- MoO(CH₃)Cl₂* fragmentation step giving MoOCl₂* + CH₃* on an Mo(110) slab: harmonic transition-state theory on r2SCAN+rVV10//rev-vdW-DF2 (remark: the same calculation in rev-vdW-DF2 missed its lab check on barriers; the barrier may be far too high, as the path may not begin at the reactant's lowest pose; further bonds break past the saddle) log10 of the reverse rate constant in s⁻¹ at 300 °C, per site at unit coverages 5.9
- reaction Cu(Cp)* → Cu* + (Cp)* on Al-terminated θ-CuAl2(001): harmonic transition-state theory on rev-vdW-DF2 (remark: this method missed its lab check on barriers; the surface itself rearranges; the saddle has no imaginary mode on a rigid slab) log10 of the reverse rate constant in s⁻¹ at 300 °C, per site at unit coverages 9.5
- loss of one H atom from adsorbed CHNH to the surface, forming HCN* and H*, on Si-terminated MoSi₂(112) in the tetragonal phase: harmonic transition-state theory on r2SCAN+rVV10//rev-vdW-DF2 (remark: the same calculation in rev-vdW-DF2 missed its lab check on barriers; the surface itself rearranges) log10 of the reverse rate constant in s⁻¹ at 300 °C, per site at unit coverages -0.1
- SiI₂N(CH₃)₂* dissociation to N(CH₃)₂* and SiI₂* on the silicon-terminated (021) surface of C49-phase TiSi₂ (a < c < b setting): harmonic transition-state theory on optB88-vdW//rev-vdW-DF2 (remark: the same calculation in rev-vdW-DF2 missed its lab check on barriers; an adsorbate has partly split; the saddle has no imaginary mode on a rigid slab; further bonds break past the saddle) log10 of the reverse rate constant in s⁻¹ at 300 °C, per site at unit coverages 7.7